Formula & Space group & System & Method & Remark & Result \\
\hline
In$_4$Ga$_4$As$_3$Sb$_5$ & Pmm2 & As-site Se ($\mathrm{Se_{As}}$) (site 3 of 3), sublattice concentration 1/6 & hybrid DFT (HSE06) & doubtful & substitution energy 0.2 eV \\
Th$_2$NAsO & P2/m & - & TASK & - & electron effective mass 0.79 electron masses \\